First-principles data

When the reaction Si2H6(g) → SiH3* + SiH3* (dissociative adsorption) at the two atoms of one dimer (bare As and bare As) on clean InAs(001) β2(2×4) (the dimer is a top one, 2.96 nm² cell) is calculated with HSE06-D3(BJ)//r2SCAN+rVV10 (remark: not checked against measurements), the adsorption energy prior to reaction, negative for binding is -0.56 eV and the reaction energy ΔE, separated reactants → product is 0.02 eV.